Formula & Symmetry & Case & Functional & Remark & Electron affinity [eV] & experiment \\
\hline
SSeW & - & neutral Se-on-S antisite (SeS) in a sheet, under -1% of biaxial strain in its plane, 36-atom cell & DFT-PBE & doubtful & 3.3 & - \\
(100)-oriented CuLiO$_2$ surface & C2/m, #12 & 5.0 Å film & DFT-PBEsol & - & 5.7 & - \\
(001)-oriented ClIn surface & Cmcm, #63 & 13.4 Å film & DFT-PBEsol & - & 3.4 & - \\
beta-GaS & P6$_3$/mmc, #194 & nanosheet, 2 layers & HSE06@PBE & - & 3.7 & - \\
(010)-oriented Ba$_2$CuO$_3$ surface & Immm, #71 & 8.2 Å film & DFT-PBEsol & - & 2.5 & - \\
O$_2$Ti(B) & - & (100) surface plane, 17.6 Å film & DFT-PBE & - & 4.7 & TiO2 (rutile, P42/mnm): electron affinity 4 eV \\
3R-MoS2 & R3m & sheet, 5 layers & PBE+D3(BJ) & doubtful & 4.5 & MoS2 (P63/mmc): electron affinity 4 eV \\
(111)-oriented Cl$_6$Cs$_2$Hf surface & Fm$\bar{3}$m, #225 & 17.9 Å film & DFT-PBEsol & - & 2.7 & - \\